First-principles data

We ran HSEsol on the (010) surface of GdF3 in Pnma (10.4 Å film) (remark: doubtful: it includes the strain energy of another functional's geometry) and found that its γ_surf is 0.60 J/m2.

When neutral Ga_Bi in Ga₂BiSbO₈ in Cmmm (48-site supercell, all Δμ = 0 relative to the elemental phases) is calculated with DFT (LDA) (remark: doubtful: it includes the strain energy of another functional's geometry), the defect formation energy is 0.71 eV.

When a sheet of GeAs₂ in Pbam (2-layer stack) is calculated with HSE06+D3(BJ), the m_e* is 0.19 m_0.

When neutral V_Cl in Fr₂ScInCl₆ in Fm3̄m (30-site supercell, all Δμ = 0 relative to the elemental phases) is calculated with DFT-r2SCAN, the defect formation energy is 3.93 eV.

When MgY₂Au in P4/mmm is calculated with DFT-HSE06, the density of states N(E) averaged over approximately E_F ± 0.2 eV is 0.591 states/eV per atom and the Fermi-surface average of v_F is 5.078 10⁵ m/s.

We ran HISS on the (11-20) surface of NaLiO2 in P63/mmc (4.9 Å film) and found that its EA is 0.89 eV.

When the (11-20) surface of Ba4PdCuZn2 in P-6m2 (11.2 Å film) is calculated with PET-OMat-S (machine-learned potential), the γ_surf is 0.35 J/m2.

When InAl₃PAs₃ in R3m is calculated with DFT-HSE06, the calculated direct band gap is 2.370 eV.

We ran HISS on a sheet of Bi₅SbS₂Te₇ in Cm (2-layer stack) and found that its calculated direct band gap is 1.296 eV and its direction-averaged hole mass m_h (harmonic mean) is 1.961 m_0.

When neutral V_Ge (site 3 of 5) in SnGe₃ in C2 (supercell size: 36 atoms) is calculated with SCAN, the density of states N(E) averaged over approximately E_F ± 0.4 eV is 0.199 states/eV per atom.

When Sn_As (8-fold site) in YbCuAs₂ in P4/nmm (1-in-16 replacement) is calculated with DFT-r2SCAN (remark: doubtful), the cell length a is 3.922 Å and the average of the 8 shortest interatomic distances from the doping site is 2.981 Å.

We ran DFT-r2SCAN on Li substituting for Ni (site 1 of 2) in Ni3Au in I4/mmm (16.7% Li) and found that its density of states N(E) averaged over approximately E_F ± 0.4 eV is 0.885 states/eV per atom, its spin polarisation near the Fermi level is -64.99 %, its net magnetic moment of the simulation cell (spin only) is 3.058 μ_B and its maximum local spin moment is 0.651 μ_B.

We ran r²SCAN+D3(BJ) on the (10-10) surface of Mg3Y2Au4 in P-3m1 (4.1 Å film) and found that its γ_surf is 1.32 J/m2.

We ran DFT-HSE06 on the (10-10) surface of Ca2Zn3Al in P63/mmc (4.8 Å film) (remark: doubtful: it includes the strain energy of another functional's geometry) and found that its γ_surf is 0.76 J/m2.

We ran DFT (LDA) on S substituting for I (site 3 of 6) in MgI2 in P3m1 (1 in 24) (remark: doubtful: it includes the strain energy of another functional's geometry) and found that its energy of substitution is 1.92 eV.

When PtPd₄(110) in I4/m (8.7 Å thick film) is calculated with DFT-HSE06 (remark: doubtful: it includes the strain energy of another functional's geometry), the γ_surf is 1.57 J/m2.

We ran DFT-HSE06 on the (001) surface of NiAu2Sn4 in C2/m (11.5 Å film) and found that its density of states N(E) averaged over approximately E_F ± 0.2 eV is 0.341 states/eV per atom.

When Zn substituting for Mg (4-fold site) in Mg2SiO4 in Cmc21 (1 in 12) is calculated with DFT-HSE06 (remark: doubtful: a label or description may not fit the structure that was computed), the average of the 4 shortest interatomic distances from the doping site is 2.051 Å.

We ran DFT-r2SCAN on a (001) film of Ni₅SnAs₂ (around 11 Å in thickness, indices relative to the ordered structure's axes, outermost As exchanged for P) and found that its workfunction is 5.26 eV.

When Ti₂Ta₂NbRu₅ in P4/mmm is calculated with DFT-PBEsol, the density of states N(E) averaged over approximately E_F ± 0.4 eV is 0.643 states/eV per atom.

When Na_Zn in kesterite Cu₂ZnGeS₄ in I4̄ (1-in-4 replacement) is calculated with DFT-r2SCAN, the energy of substitution is 0.32 eV.

We ran HSE12s on Pd3CuGa2 in Ibam and found that its density of states N(E) averaged over approximately E_F ± 0.4 eV is 0.212 states/eV per atom.

When Cl_O (3-fold site) in InMn₂GaO₆ in R3 (1-in-24 replacement) is calculated with DFT-HSE06 (remark: doubtful: it includes the strain energy of another functional's geometry), the energy of substitution is 2.01 eV.

When neutral V_Pd (6-fold site) in Pd₅Se₈ in I4̄m2 (supercell of 26 atoms, under palladium-rich conditions) is calculated with DFT (LDA) (remark: doubtful: it includes the strain energy of another functional's geometry), the defect formation energy is 2.16 eV.